Calculated properties

r²SCAN+rVV10 run on Sc2TeSe2 (#166) finished: volume = 26.4 Å³ per atom
r²SCAN run on MgTiGe3O9 (#148) finished: volume = 9.6 Å³ per atom
HSE06+D3 run on CuC12As4N12F31 (P1) finished: volume = 14.4 Å³ per atom
HSEsol run on Mg8Cd7Sn16GeP32 (#1) finished: volume = 24.5 Å³ per atom